compound  case  method  remark  result
amorphous ternary oxide containing gallium and zinc in a mole ratio of 1 to 2  O atom (bonded to 1 Ga and 2 Zn at 1.82 to 1.98 Å), defect-free, quenched sample 7  HSE06 on r2SCAN geometries  such values missed their lab check; a learned potential made the glass; the sign means little, as η is near 1  ¹⁷O quadrupolar coupling constant C_Q 5.03 MHz
amorphous In-Ga-Zn oxide (In:Ga:Zn = 4:1:1)  O atom (bonded to 4 In; 3.97 Å from the defect) at an O vacancy holding two H (charge 0; as two H on metals; the missing O was bonded to 3 In; nearest metals In at 2.1 Å, In at 2.2 Å, In at 2.2 Å, In at 3.0 Å and In at 3.4 Å)  r2SCAN  such values missed their lab check; a learned potential made the glass  ¹⁷O quadrupolar coupling constant C_Q 2.90 MHz; asymmetry parameter of the nuclear quadrupole interaction 0.84
amorphous 10:1:1 indium-gallium-zinc oxide  O atom (bonded to 3 In at 2.09 to 2.21 Å), defect-free, quenched sample 7  r2SCAN  such values missed their lab check; a learned potential made the glass  ¹⁷O quadrupolar coupling constant C_Q -2.88 MHz; asymmetry parameter of the nuclear quadrupole interaction 0.85
amorphous Ga2O3  O atom (bonded to 3 Ga at 1.85 to 1.89 Å) (the higher in coupling of 2 such), defect-free, quenched sample 8  HSE06 on r2SCAN geometries  such values missed their lab check; a learned potential made the glass  ¹⁷O quadrupolar coupling constant C_Q 6.60 MHz
amorphous ternary oxide containing indium and gallium in a mole ratio of 1 to 5  O atom (bonded to 3 Ga; 2.39 Å from the defect) at an O vacancy holding one H (charge +1; as H on metal; the missing O was bonded to 4 Ga; nearest metals Ga at 1.9 Å, Ga at 2.1 Å, Ga at 2.5 Å, Ga at 2.7 Å and Ga at 3.0 Å)  r2SCAN  such values missed their lab check; a learned potential made the glass; the structure isn't a minimum in HSE06; includes a lasting rearrangement of the glass  ¹⁷O quadrupolar coupling constant C_Q 5.55 MHz; asymmetry parameter of the nuclear quadrupole interaction 0.25
amorphous 3:2:1 indium-gallium-zinc oxide  O atom (bonded to 1 In and 2 Ga; to 2 In and 2 Ga without the defect; 2.32 Å from the defect) at an O vacancy holding two H (charge 0; as two H on metals; the missing O was bonded to 2 In, 1 Ga and 1 Zn; nearest metals Zn at 1.7 Å, Ga at 2.0 Å, In at 2.8 Å, In at 2.8 Å and In at 3.2 Å)  LAK on r2SCAN geometries  such values missed their lab check; a learned potential made the glass; includes a lasting rearrangement of the glass  ¹⁷O quadrupolar coupling constant C_Q 3.62 MHz
amorphous ternary oxide containing indium and zinc in a mole ratio of 1 to 2  O atom (of a hydroxyl; neighbours In at 2.12 Å (which has 6 O), In at 2.14 Å (6 O); H at 0.978 Å; 0.98 Å from the defect) at interstitial H (charge +1; as a hydroxyl; nearest metals Zn at 2.3 Å, In at 2.5 Å, In at 2.6 Å, In at 2.8 Å and In at 2.9 Å)  r2SCAN  such values missed their lab check; a learned potential made the glass; the sign means little, as η is near 1  ¹⁷O quadrupolar coupling constant C_Q 5.22 MHz; asymmetry parameter of the nuclear quadrupole interaction 0.90
amorphous In-Ga oxide (In:Ga = 3:1)  O atom (bonded to 4 In; 2.57 Å from the defect) at an O vacancy (charge +2; the missing O was bonded to 3 In and 1 Ga; nearest metals In at 1.9 Å, In at 2.2 Å, Ga at 2.4 Å, In at 2.6 Å and In at 3.3 Å)  LAK on r2SCAN geometries  such values missed their lab check; a learned potential made the glass  ¹⁷O quadrupolar coupling constant C_Q 2.75 MHz
amorphous 1:4:1 indium-gallium-zinc oxide  O atom (bonded to 1 In, 1 Ga and 1 Zn; 2.80 Å from the defect) at interstitial H (charge -1; as H on metal; nearest metals In at 1.9 Å, In at 2.1 Å, Ga at 2.8 Å, In at 3.0 Å and Ga at 3.0 Å)  LAK on r2SCAN geometries  such values missed their lab check; a learned potential made the glass; usually not the lowest form at this charge  ¹⁷O quadrupolar coupling constant C_Q 4.51 MHz
amorphous ternary oxide containing indium and gallium in a mole ratio of 2 to 1  O atom (bonded to 3 In at 2.09 to 2.22 Å), defect-free, quenched sample 8  r2SCAN  such values missed their lab check; a learned potential made the glass  ¹⁷O quadrupolar coupling constant C_Q 5.94 MHz; asymmetry parameter of the nuclear quadrupole interaction 0.49
amorphous In-Ga oxide (In:Ga = 1:2)  O atom (bonded to 1 In and 2 Ga at 1.86 to 2.29 Å), defect-free, quenched sample 5  r2SCAN  such values missed their lab check; a learned potential made the glass  ¹⁷O quadrupolar coupling constant C_Q 6.50 MHz; asymmetry parameter of the nuclear quadrupole interaction 0.30
amorphous Ga-Zn oxide (Ga:Zn = 1:1)  O atom (bonded to 1 Ga and 2 Zn; 2.95 Å from the defect) at an O vacancy holding two H (charge 0; as two H on metals; the missing O was bonded to 2 Ga and 1 Zn; nearest metals Ga at 1.7 Å, Ga at 2.9 Å, Ga at 3.1 Å, Zn at 3.6 Å and Ga at 3.7 Å)  LAK on r2SCAN geometries  such values missed their lab check; a learned potential made the glass; includes a lasting rearrangement of the glass  ¹⁷O quadrupolar coupling constant C_Q 4.85 MHz
amorphous ternary oxide containing indium and zinc in a mole ratio of 1 to 5  O atom (bonded to 1 In and 3 Zn; 2.79 Å from the defect) at interstitial H (charge -1; as H on metal; nearest metals Zn at 1.7 Å, Zn at 1.8 Å, Zn at 2.2 Å, Zn at 2.7 Å and Zn at 2.7 Å)  LAK on r2SCAN geometries  such values missed their lab check; a learned potential made the glass; usually not the lowest form at this charge  ¹⁷O quadrupolar coupling constant C_Q 1.27 MHz
amorphous Ga-Zn oxide (Ga:Zn = 2:1)  O atom (bonded to 2 Ga and 1 Zn; 2.65 Å from the defect) at an O vacancy (charge +2; the missing O was bonded to 2 Ga and 2 Zn; nearest metals Ga at 2.2 Å, Zn at 2.4 Å, Ga at 2.4 Å, Zn at 2.7 Å and Zn at 2.8 Å)  HSE06 on r2SCAN geometries  such values missed their lab check; a learned potential made the glass  ¹⁷O quadrupolar coupling constant C_Q 6.43 MHz
amorphous 5:1:3 indium-gallium-zinc oxide  O atom (bonded to 1 In, 2 Ga and 1 Zn; to 2 Ga and 1 Zn without the defect; 3.12 Å from the defect) at an O vacancy (charge +2; the missing O was bonded to 2 In and 1 Ga; nearest metals In at 1.4 Å, In at 2.5 Å, Zn at 2.9 Å, Ga at 3.0 Å and Zn at 3.3 Å)  HSE06 on r2SCAN geometries  such values missed their lab check; a learned potential made the glass; includes a lasting rearrangement of the glass  ¹⁷O quadrupolar coupling constant C_Q -2.41 MHz
amorphous In2O3  O atom (bonded to 3 In at 2.09 to 2.16 Å) (the lower in coupling of 2 such), defect-free, quenched sample 7  HSE06 on r2SCAN geometries  such values missed their lab check; a learned potential made the glass; the sign means little, as η is near 1  ¹⁷O quadrupolar coupling constant C_Q -3.36 MHz